Computed values

| compound | symmetry | theory | remark | E_f [eV atom⁻¹] |
|---|---|---|---|---|
| RbNa2Bi | Fm-3m | hybrid DFT (HSE06) | doubtful: it includes the strain energy of another functional's geometry | -0.43 |
| HgPb3S4 | P1, #1 | DFT-PBEsol | - | -0.43 |
| KRbCs4Sb2 | P-6m2, #187 | vdW-DF3-opt2 | doubtful: it includes the strain energy of another functional's geometry | -0.46 |
| Ni2MnTa | I4/mmm, #139 | PET-OMat-S (machine-learned potential) | - | -0.21 |
| Al5RuU | P4/mmm, #123 | DFT (r2SCAN) | not the ground state; doubtful | -0.42 |
| NbPt2S6 | C2/m, #12 | DFT (LDA) | doubtful: it includes the strain energy of another functional's geometry | -0.75 |
| NbNi2Al3 | P4/mmm | DFT-PBEsol | - | -0.57 |
| InY5N6 | P2/m, #10 | PET-MAD-S 1.6 (machine-learned potential) | - | -1.67 |
| GaIn4P2Sb3 | C2, #5 | DFT-PBEsol | - | 0.06 |
| Mn2Rh3Sb | P-3m1 | PET-OMat-S (machine-learned potential) | - | -0.30 |
| InB4N2Sb3 | R3m, #160 | BEEF-vdW | - | 0.67 |
| AuSrGe3 | I4mm, #107 | PET-OMAD-S (machine-learned potential) | - | -0.47 |
| Sn2Ag6Ca | P4/mmm, #123 | SevenNet-l3i5 (machine-learned potential) | doubtful: it relaxed to a cell whose proportions differ from the given one's by over 8% | -0.14 |
| Pb4SnSe3Te2 | R3m | DFT (r2SCAN) | - | -0.55 |
| Ni6CuW | P4/mmm, #123 | DFT-PBEsol | - | -0.09 |
| BaCaTiSe4 | P21/m | SevenNet-0 (machine-learned potential) | - | -1.65 |